Computed values

We ran r2SCAN+U on Ni3Na4F12 (R-3) (remark: the magnetic order is undecided) and found that its largest atomic moment is 1.75 μB, its magnetisation is 0.21 T and its lead of parallel spins over the best other order is 0.0 meV per magnetic atom.
We ran DFT (r2SCAN) on La4Ni3O10 (I4/mmm) and found that its largest atomic moment is 1.28 μB and its size of the spin polarisation at Fermi level is 27 %.
We ran DFT-PBE on Ti4CdCu3O12 (Im-3) and found that its largest atomic moment is 0.55 μB, its magnetisation is 0.00 T and its lead of parallel spins over the best other order is -14 meV per magnetic atom.
When ThCoS3 (Cmcm) is calculated with DFT (r2SCAN), the largest atomic moment is 2.42 μB, the magnetisation is 0.00 T and the lead of parallel spins over the best other order is -16 meV per magnetic atom.